Q: What does r2SCAN+rVV10 give for AuTlBr4 (C2/m) ((010) plane strained biaxially by -0.75%)?
A: The maximum first-shell Au–neighbour separation r_max is 2.451 Å and the εzz (z normal to the (010) plane) is 0.447 %.

Task: estimate the DFT (r2SCAN) result for Rb4AuI3 (Cmmm) (at 4 GPa).
Answer: maximum first-shell Au–neighbour separation r_max 3.318 Å and ΔV/V -19.22 %

Q: What does r2SCAN+D3(BJ) give for ZrAuCl6 (P-1)?
A: The maximum first-shell Au–neighbour separation r_max is 2.445 Å.